Simulation summary

- clean GaN(10-10), reaction NH2N(CH3)2(g) → NH2* + N(CH3)2* (dissociative adsorption; NH2 goes to the N atom and N(CH3)2 to the Ga atom) at two top atoms that face each other across a trough (bare Ga and bare N), 1.32 nm² cell: r2SCAN+rVV10 transition-state Bader charge of the reacting Ga atom 1.72 e